* F-43m phase of ZnSe with Al-for-Zn substitution at 6.25% of the Zn positions (doping level 1.4×10²¹ cm⁻³), periodic dopants in the neutral charge state, lattice vectors of the r2SCAN-relaxed undoped host, spin-orbit effects omitted: TASK on r2SCAN geometries (remark: the same calculation in HSE06 missed its lab check; the sampled k-points may miss some valleys) rise of the absorption edge (undoped host with as many electrons in jellium) 1.284 eV, optical effective mass (undoped host with as many electrons in jellium) 0.426 m_e, unscreened plasma energy (undoped host with as many electrons in jellium) 2.11 eV
* GaSb (F-43m) with Ge on 6.25% of the Sb sites (1.1×10²¹ cm⁻³), periodic array of neutral dopants, at the undoped r2SCAN+rVV10 lattice, no spin-orbit coupling: r2SCAN (remark: the same calculation in HSE06 missed its lab check) rise of the absorption edge 0.643 eV, optical effective mass of the holes 0.348 m_e, unscreened plasma energy 2.09 eV
* InGaZnO4 (R3m) with B on 6.25% of the Zn sites (7.7×10²⁰ cm⁻³), crystal with Ga and Zn in separate layers, periodic array of neutral dopants, at the undoped r2SCAN lattice, site symmetry m, no spin-orbit coupling: LAK on r2SCAN geometries (remark: the same calculation in HSE06 missed its lab check; another form is close in energy, and other methods may prefer it) rise of the absorption edge (undoped host with as many electrons in rigid bands) 0.979 eV, optical effective mass (undoped host with as many electrons in rigid bands) 0.394 m_e, unscreened plasma energy (undoped host with as many electrons in rigid bands) 1.64 eV
* AlN (P63mc) with O on 2.78% of the N sites (1.3×10²¹ cm⁻³), periodic array of neutral dopants, at the undoped r2SCAN lattice, no spin-orbit coupling: r2SCAN (remark: the same calculation in HSE06 missed its lab check) rise of the absorption edge (undoped host with as many electrons in rigid bands) 0.957 eV, optical effective mass (undoped host with as many electrons in rigid bands) 0.498 m_e, unscreened plasma energy (undoped host with as many electrons in rigid bands) 1.92 eV
* γ-polytype InSe (R3m) where P occupies 2% of the Se sites, dopant density 3.4 × 10²⁰ cm⁻³, bulk layered material, dopants in the neutral charge state, periodically repeated, on the site beside 3 In below the midplane of its layer (along z), pristine-host r2SCAN+rVV10 cell, 3m point symmetry, without SOC: LAK on r2SCAN+rVV10 geometries (remark: the same calculation in HSE06 missed its lab check; another form is close in energy, and other methods may prefer it) rise of the absorption edge (undoped host with as many holes in rigid bands) 0.460 eV, optical effective mass (undoped host with as many holes in rigid bands) 0.504 m_e, unscreened plasma energy (undoped host with as many holes in rigid bands) 0.964 eV
* diamond-structure Ge (Fd-3m) in which Mg replaces 0.781% of the atoms (N_Mg = 3.4×10²⁰ cm⁻³), periodic arrangement of neutral dopant atoms, undoped bulk r2SCAN cell dimensions, without spin-orbit coupling, E_CBM evaluated at L: TASK on r2SCAN geometries (remark: the same calculation in HSE06 missed its lab check) rise of the absorption edge (undoped host with as many holes in jellium) 0.668 eV, optical effective mass (undoped host with as many holes in jellium) 0.268 m_e, unscreened plasma energy (undoped host with as many holes in jellium) 1.87 eV
* CdTe (F-43m) with Sb on 3.12% of the Te sites (4.5×10²⁰ cm⁻³), periodic array of neutral dopants, at the undoped r2SCAN+rVV10 lattice, no spin-orbit coupling: HSE06 on r2SCAN geometries (remark: this method missed its lab check) rise of the absorption edge 0.120 eV
* rutile GeO2 (P42/mnm) with H on 1.04% of the O sites (7.5×10²⁰ cm⁻³), periodic array of neutral dopants, at the undoped r2SCAN lattice, no spin-orbit coupling: r2SCAN (remark: the same calculation in HSE06 missed its lab check) rise of the absorption edge (undoped host with as many electrons in rigid bands) 1.048 eV, optical effective mass (undoped host with as many electrons in rigid bands) 0.412 m_e, unscreened plasma energy (undoped host with as many electrons in rigid bands) 1.58 eV
* ZnO (P63mc) with Ce on 2.08% of the Zn sites (8.8×10²⁰ cm⁻³), periodic array of neutral dopants, at the undoped r2SCAN lattice, site symmetry m, no spin-orbit coupling: TASK on r2SCAN geometries (remark: the same calculation in HSE06 missed its lab check; another form is close in energy, and other methods may prefer it; the relaxation didn't fully converge) rise of the absorption edge (undoped host with as many electrons in rigid bands) 1.097 eV, optical effective mass (undoped host with as many electrons in rigid bands) 0.432 m_e, unscreened plasma energy (undoped host with as many electrons in rigid bands) 1.68 eV
* Ge-doped InSb (F-43m, 4.5×10²⁰ cm⁻³, 3.12% of In sites substituted), ordered neutral dopants, r2SCAN+rVV10 lattice parameters of the pristine host, spin-orbit coupling neglected: LAK on r2SCAN geometries (remark: the same calculation in HSE06 missed its lab check) rise of the absorption edge (undoped host with as many electrons in rigid bands) 0.936 eV, optical effective mass (undoped host with as many electrons in rigid bands) 0.185 m_e, unscreened plasma energy (undoped host with as many electrons in rigid bands) 1.83 eV
* Se-doped GaSb (F-43m, 2.7×10²⁰ cm⁻³, 1.56% of Sb sites substituted), ordered neutral dopants, r2SCAN+rVV10 lattice parameters of the pristine host, spin-orbit coupling neglected: r2SCAN (remark: the same calculation in HSE06 missed its lab check) rise of the absorption edge (undoped host with as many electrons in rigid bands) 0.456 eV, optical effective mass (undoped host with as many electrons in rigid bands) 0.153 m_e, unscreened plasma energy (undoped host with as many electrons in rigid bands) 1.58 eV
* Zn2SnO4 (P4122) with W on 6.25% of the Zn sites (1.5×10²¹ cm⁻³), periodic array of neutral dopants, site beside 6 O, at the undoped r2SCAN lattice, site symmetry 2, no spin-orbit coupling: r2SCAN (remark: the same calculation in HSE06 missed its lab check) rise of the absorption edge (undoped host with as many electrons in rigid bands) 1.375 eV, optical effective mass (undoped host with as many electrons in rigid bands) 0.471 m_e, unscreened plasma energy (undoped host with as many electrons in rigid bands) 2.13 eV